First-principles data

## substitutionally Ga-doped w-CdSe (P6_3mc), Ga on 6.25% of the Cd sites, 1.1×10²¹ cm⁻³, periodically repeated neutral impurity, at the pure host's r2SCAN+rVV10 lattice constants, SOC not included
LAK on r2SCAN geometries results
remark: not checked against measurements; the mass is rough, as the band is strongly mixed
carrier group velocity at the Fermi surface divided by that of the pristine host band, corrected for the array's zone folding: 0.98

## α-Ga2O3 (R-3c) with Sb on 3.12% of the Ga sites (1.3×10²¹ cm⁻³), periodic array of neutral dopants, at the undoped r2SCAN lattice, no spin-orbit coupling
r2SCAN meta-GGA results
remark: not checked against measurements
relative conduction band velocity at EF assuming one electron per dopant (doped over undoped, with the dopant-array band-folding correction): 0.94
spectral weight of the unfolded conduction band at the level corresponding to one electron per dopant: 86 %
antimony admixture in the conduction band at the level reached if each dopant gave one electron: 2.4 %
projected weight of the undoped conduction band on the atom to be replaced, at the level one electron per dopant would reach: 1.6 %

## GaAlAs2 (P-4m2) with Si on 6.25% of the Ga sites (6.8×10²⁰ cm⁻³), ordered alloy, periodic array of neutral dopants, at the undoped r2SCAN lattice, no spin-orbit coupling
r2SCAN meta-GGA results
remark: not checked against measurements; the band is ill-defined at some k-points
carrier group velocity at the Fermi surface divided by that of the pristine host band, corrected for the array's zone folding: 0.97
unfolded spectral weight at the Fermi wave vector kF: 90 %
Si band character at EF: 7.3 %
site-projected band weight at the Fermi surface (replaced atom, before doping): 3.0 %

## 4H-SiC (space group P6₃mc) in which Se replaces 2.78% of the C atoms (1.3×10²¹ cm⁻³), dopants neutral and periodically repeated, site with 4 Si nearest neighbours (hexagonal), cell held at the undoped r2SCAN lattice, Wyckoff site symmetry m, SOC off
TASK on r2SCAN geometries results
remark: not checked against measurements; another form is close in energy, and other methods may prefer it
relative conduction band velocity at EF assuming one electron per dopant (doped over undoped, with the dopant-array band-folding correction): 0.80
spectral weight of the unfolded conduction band at the level corresponding to one electron per dopant: 66 %
selenium admixture in the conduction band at the level reached if each dopant gave one electron: 3.6 %
projected weight of the undoped conduction band on the atom to be replaced, at the level one electron per dopant would reach: 0.6 %

## Zn-substituted GaP (F-43m, 3.12% Zn occupancy on the Ga site, 7.7×10²⁰ cm⁻³), non-SOC calculation, ordered array of neutral impurities, host at its undoped r2SCAN lattice constants
r2SCAN meta-GGA results
remark: not checked against measurements
carrier group velocity at the Fermi surface divided by that of the pristine host band, corrected for the array's zone folding: 0.99
unfolded spectral weight at the Fermi wave vector kF: 94 %
Zn band character at EF: 2.7 %
site-projected band weight at the Fermi surface (replaced atom, before doping): 0.8 %

## AlP (F-43m) with Se on 3.12% of the P sites (7.6×10²⁰ cm⁻³), periodic array of neutral dopants, at the undoped r2SCAN lattice, no spin-orbit coupling
LAK on r2SCAN geometries results
remark: not checked against measurements
carrier group velocity at the Fermi surface divided by that of the pristine host band, corrected for the array's zone folding: 1.01
unfolded spectral weight at the Fermi wave vector kF: 91 %
Se band character at EF: 2.9 %
site-projected band weight at the Fermi surface (replaced atom, before doping): 1.4 %

## B-substituted GaAs (F-43m, 3.12% B occupancy on the Ga site, 6.9×10²⁰ cm⁻³), non-SOC calculation, ordered array of neutral impurities, host at its undoped r2SCAN lattice constants
LAK on r2SCAN geometries results
remark: not checked against measurements
relative conduction band velocity at EF assuming one electron per dopant (doped over undoped, with the dopant-array band-folding correction): 0.97
spectral weight of the unfolded conduction band at the level corresponding to one electron per dopant: 83 %
boron admixture in the conduction band at the level reached if each dopant gave one electron: 4.3 %
projected weight of the undoped conduction band on the atom to be replaced, at the level one electron per dopant would reach: 1.9 %

## R3m-phase InGaZnO4 doped on the In site at B/(B + In) = 11.1 at.% (1.4×10²¹ B atoms/cm³), layered Ga/Zn ordering, periodically repeated neutral impurities of Cs symmetry, r2SCAN lattice of the pure host crystal, spin-orbit coupling not included
LAK on r2SCAN geometries results
remark: not checked against measurements; another form is close in energy, and other methods may prefer it
relative conduction band velocity at EF assuming one electron per dopant (doped over undoped, with the dopant-array band-folding correction): 0.95
spectral weight of the unfolded conduction band at the level corresponding to one electron per dopant: 89 %
boron admixture in the conduction band at the level reached if each dopant gave one electron: 0.7 %
projected weight of the undoped conduction band on the atom to be replaced, at the level one electron per dopant would reach: 2.9 %

## InN in the P63mc structure containing 8.9×10²⁰ oxygen impurities per cubic centimeter on 2.78% of the nitrogen lattice positions, non-SOC calculation, ordered array of neutral impurities, host at its undoped r2SCAN lattice constants
LAK on r2SCAN geometries results
remark: not checked against measurements
carrier group velocity at the Fermi surface divided by that of the pristine host band, corrected for the array's zone folding: 0.99
unfolded spectral weight at the Fermi wave vector kF: 97 %
O band character at EF: 1.6 %
site-projected band weight at the Fermi surface (replaced atom, before doping): 1.6 %

## wurtzite CdS (P63mc) with Cl on 2.78% of the S sites (5.5×10²⁰ cm⁻³), periodic array of neutral dopants, at the undoped r2SCAN+rVV10 lattice, no spin-orbit coupling
TASK on r2SCAN geometries results
remark: not checked against measurements
carrier group velocity at the Fermi surface divided by that of the pristine host band, corrected for the array's zone folding: 0.99
unfolded spectral weight at the Fermi wave vector kF: 97 %
Cl band character at EF: 1.3 %
site-projected band weight at the Fermi surface (replaced atom, before doping): 1.3 %

## Hg-substituted GaAs (F-43m, 1.56% Hg occupancy on the Ga site, 3.4×10²⁰ cm⁻³), non-SOC calculation, ordered array of neutral impurities, host at its undoped r2SCAN lattice constants
r2SCAN meta-GGA results
remark: not checked against measurements
carrier group velocity at the Fermi surface divided by that of the pristine host band, corrected for the array's zone folding: 0.92
unfolded spectral weight at the Fermi wave vector kF: 78 %
Hg band character at EF: 4.8 %
site-projected band weight at the Fermi surface (replaced atom, before doping): 0.4 %

## zinc-doped InAlP2 (P-4m2) containing 6.8×10²⁰ cm⁻³ of substitutional Zn_In (6.25% of that sublattice), ordered alloy supercell, periodic charge-neutral doping, pristine r2SCAN lattice constants, SOC not included
r2SCAN meta-GGA results
remark: not checked against measurements
carrier group velocity at the Fermi surface divided by that of the pristine host band, corrected for the array's zone folding: 0.99
unfolded spectral weight at the Fermi wave vector kF: 95 %
Zn band character at EF: 2.7 %
site-projected band weight at the Fermi surface (replaced atom, before doping): 1.1 %